Calculations on Cs4CaPbSn2Br12 (I4/mmm) with PET-OMAD-S (machine-learned potential) (remark: doubtful: the cell and its end members may not have kept one structure) yield a mixing enthalpy with respect to P4/mmm Cs2PbSnBr6 and P4/mmm Cs2CaSnBr6 of 2.628 meV per atom.